{"compound": "H2O on Mo(110) in the presence of preadsorbed Cp (2.3 × 10¹⁴ cm⁻²)", "system": "1.75 nm² surface supercell", "method": "rev-vdW-DF2", "remark": "this method missed its lab check on clean surfaces; the clean surface's cell may differ in width", "change in adsorption energy from the clean surface (positive if weaker) [eV]": 0.09}